Computed values

## orthorhombic SnGe<sub>2</sub>Si<sub>21</sub> in Cmm2
PBE results
E<sub>mix</sub> (ref. GeSi<sub>7</sub> and SnSi<sub>7</sub>, both Cmm2): 2.403 meV/atom